| Compound | Symmetry | Method | ΔH_f [eV per atom] |
|---|---|---|---|
| Na₂AgRhBr₆ | R3 | r2SCAN+rVV10 | -0.98 |
| Na₂Cu₃Ge₄O₁₂ | P1̄ | r2SCAN+U | -1.63 |